At the LAK on r2SCAN geometries level, a Zn atom (bonded to 5 O at 1.93 to 2.25 Å) in InGaZnO4 in the amorphous state (quenched sample no. 3, free of defects) (remark: such values missed their lab check; a learned potential made the glass) shows a ⁶⁷Zn C_Q of -31.8 MHz.
At the B2GP-PLYP-D3(BJ)//ωB97X-D3(BJ) level, the gas-phase dissociative ionization e⁻ + RuMeCl2 → RuCl2 + CH3⁺ + 2 e⁻ (remark: not checked against measurements) shows a thermodynamic threshold (T = 0 K) of 11.67 eV.
According to r2SCAN+rVV10, P42/nmc-phase Hf0.5Zr0.5O2 whose cation sites are 6.25% Al and whose O sites are 1.56% vacant, the vacancies compensating the dopant (zero pressure, one Hf15Zr15Al2O63 SQS) (remark: this method missed its lab check; the tetragonal cell is distorted, and is tetragonal only on average; the cell is held, and may deform if free; linear only in small fields; functionals disagree widely) has an average clamped static dielectric constant of 46.6, a smallest eigenvalue of the static εr tensor at zero strain change of 18.7, an intermediate principal clamped static permittivity ε^S of 50.1 and a highest principal static relative permittivity at constant strain of 70.9.
At the r2SCAN+rVV10 level, OH at bare θ-TaN(0001) with Ta termination (intact molecule, surface coverage 1.12 nm^-2) (remark: the surface is metastable, as it has a lower form; at best metastable, as a reacted form is lower in r2SCAN+rVV10) shows a net Bader charge of the adsorbate of -0.70 e, an adsorption-induced work function change of -0.60 eV and an unsigned net spin moment of the adsorbate by Hirshfeld population analysis of 0.00 μB.
At the transition-state theory on optB88-vdW//r2SCAN+rVV10 level, the reaction Hf(NMe2)4 → C8H23HfN4* + H* (by C-H scission; Hf(NMe2)4 = tetrakis(dimethylamido)hafnium) at a full inhibitor layer of pivalic acid (bound by tBuCOOH → C5H9O2* + ½ H2; 3.4 per nm²), less one molecule per cell, on clean copper (111) surface (1.48 nm² supercell, gas pressure 10 Pa) (remark: not checked against measurements; no path to this product was searched; the inhibitors move aside, over an unknown barrier; with estimated vibrations) shows a log kb (base 10, backward reaction, s⁻¹) at 250 °C of 7.7.
At the rev-vdW-DF2 level, the reaction cymene* + O* → cyclo[C(C(CH3)2)CHCHC(CH3)CHCH]* + OH* on Ru(0001) (cymene: p-cymene) (remark: not checked against measurements) shows a reaction energy at infinite separation of the adsorbed species of 0.08 eV.
At the CCSD(T)//ωB97X-D3(BJ) level, the gas-phase protolysis Al(CH3)2Cl + HI → Al(CH3)2I + HCl shows a ΔrH(298 K) of 10.9 kJ mol⁻¹.
According to r2SCAN+rVV10, wurtzite-structure Ga0.75Sc0.25N with 2.08% of its cation sites occupied by Lu (zero pressure, one Ga35Sc12LuN48 SQS) (remark: not checked against measurements) has an a of 3.277 Å and a c of 5.200 Å.
According to r2SCAN+rVV10, the band of the umbrella of SiH3 bonded to Si (2 modes per cell) at the reacting site after the step Si2H6(g) → SiH3* + SiH3* (at an adatom and the nearest rest atom (bare Si and bare Si)) on clean Si(111)-2×2 with adatoms (1.5 nm² cell) (remark: not checked against measurements; this method's intensities are noisy on Si and Ge, and weak ones by twofold or more; the product may have lower forms) has an IIR per cell (E ⊥ surface) of 270 km/mol.
According to rev-vdW-DF2, SiCl2 adsorbed on Ru/Si-terminated CsCl-type RuSi(110) (remark: this method missed its lab check on binding energies) has a Gibbs adsorption energy within the harmonic approximation at 200 °C and 10 Pa of -1.24 eV, a Gibbs adsorption energy within the harmonic approximation at 300 °C and 10 Pa of -0.98 eV and a Gibbs adsorption energy within the harmonic approximation at 400 °C and 10 Pa of -0.73 eV.
At the HSE06 on r2SCAN+rVV10 geometries level, orthorhombic Pca2₁ Hf0.5Zr0.5O2 ((111) thin film, +1% epitaxial strain, one Hf16Zr16O64 SQS supercell, lowest unconstrained path found for ferroelectric switching of 32 f.u.) shows a computed band-gap energy (at the transition state) of 5.72 eV.
According to transition-state theory on r2SCAN+rVV10, WCl5 adsorbed on a full inhibitor layer of butanethiol (bound by BuSH → C4H9S* + ½ H2; 5.6 per nm²), less one molecule per cell, on bare TiN(100) (1.78 nm² cell) (remark: not checked against measurements; its electronic state is in doubt; the reference layer relaxed to a lower form; with estimated vibrations) has a kB T² d ln k_des/dT for molecular desorption at 400 °C of 0.63 eV, a log10(A_des / s⁻¹) for molecular desorption at 400 °C of 17.0, a log10[k_des,mol (s⁻¹)] at 250 °C of 10.9, a log10[k_des,mol (s⁻¹)] at 400 °C of 12.3 and a log10[k_des,mol (s⁻¹)] at 550 °C of 13.1.